{"formula": "Rh2AgZn3", "sg": "Cmmm", "case": "neutral Ag-on-Zn antisite (14-fold site), 24-atom cell, from the pure elements", "xc": "vdW-DF3-opt1", "remark": "doubtful: it includes the strain energy of another functional's geometry", "formation energy [eV]": 1.18}
{"formula": "KNaPb2Br6", "sg": "R3", "case": "neutral Pb vacancy (site 2 of 2), 30-atom cell, from the pure elements", "xc": "r2SCAN+rVV10", "remark": "doubtful: it includes the strain energy of another functional's geometry", "formation energy [eV]": 4.15}
{"formula": "VGa2O4", "sg": "Imma", "case": "neutral oxygen vacancy defect (next to 2 Ga and 2 V), 28-atom cell, from the pure elements", "xc": "AM05", "remark": "doubtful: it includes the strain energy of another functional's geometry", "formation energy [eV]": 3.52}
{"formula": "Au3Ag2In4", "sg": "P3m1", "case": "neutral indium-on-silver antisite (10-fold site), 36-atom cell, from the pure elements", "xc": "DFT-LDA", "remark": "doubtful: it includes the strain energy of another functional's geometry", "formation energy [eV]": -0.87}
{"formula": "ordered Ta0.5Nb1.5O5", "sg": "P1", "case": "neutral niobium vacancy defect (site 1 of 3), 28-atom cell, from the pure elements", "xc": "r2SCAN+D3(BJ)", "remark": "doubtful: it includes the strain energy of another functional's geometry", "formation energy [eV]": 13.52}
{"formula": "LiMgBN2", "sg": "I-4m2", "case": "neutral native magnesium interstitial, 45-atom cell, from the pure elements", "xc": "r²SCAN", "formation energy [eV]": 2.74}
{"formula": "Hg6SeTe5", "sg": "Pm", "case": "neutral tellurium vacancy defect (site 2 of 5), 24-atom cell, from the pure elements", "xc": "GGA-PBEsol", "formation energy [eV]": 1.47}
{"formula": "Ga2B3P5", "sg": "Imm2", "case": "neutral phosphorus vacancy defect (next to 3 B), 30-atom cell, from the pure elements", "xc": "MACE-MPA-0+D3(BJ) (machine-learned potential)", "formation energy [eV]": 1.85}